DFT results

With r2SCAN ΔSCF, we obtain for the (Te_{Si}–Sb_{Si}) defect complex in c-silicon (charge +1, atom: Sb with 3 Si at 2.55 Å and 1 Te at 3.27 Å, part of the defect) (remark: such values missed their lab check, which had only other elements; one k-point can split like atoms by about 0.3 eV) a Sb 3d BE shift referenced to the antimony-on-silicon defect with charge +1 of -0.90 eV, an initial-state component of the Sb 3d XPS chemical shift, referenced to antimony substituting for silicon in the +1 charge state of -0.88 eV and a final-state relaxation contribution to the Sb 3d BE shift (reference: Sb on the Si sublattice at charge +1) of -0.02 eV.

Calculations on Al on Sn's site next to Sb on Sn's site in rutile SnO2 (P42/mnm) (charge 0, atom: Sb with 6 O at 1.99 to 2.03 Å, part of the defect) with r2SCAN ΔSCF (remark: such values missed their lab check, which had only other elements) yield a Sb 3d BE shift referenced to the antimony-on-tin defect with charge +1 of -0.43 eV, an initial-state component of the Sb 3d XPS chemical shift, referenced to antimony substituting for tin in the +1 charge state of -0.43 eV and a final-state relaxation contribution to the Sb 3d BE shift (reference: Sb on the Sn sublattice at charge +1) of 0.00 eV.